InGaZnO4 in a low-density amorphous state at 4.75 g/cm³, Zn atom (neighbours O at 1.81, 1.83 and 2.15 Å; nearest metal Ga at 3.22 Å; 4.5 Å from the defect) at an O vacancy (charge +1; the missing O was bonded to 3 In and 1 Ga; nearest metals In at 2.3 Å, Ga at 2.3 Å, In at 2.4 Å, In at 2.5 Å and In at 3.6 Å) by HSE06 on r2SCAN geometries (remark: not checked against measurements; a learned potential made the glass; the isotropic part lacks core polarization; this form is never the stable one in HSE06) => isotropic ⁶⁷Zn hyperfine coupling constant -6.7 MHz, ⁶⁷Zn hyperfine principal value (smallest in magnitude) -6.2 MHz, intermediate-magnitude principal component of the zinc-67 hyperfine interaction -6.8 MHz, largest-magnitude principal value of the ⁶⁷Zn hyperfine tensor -7.2 MHz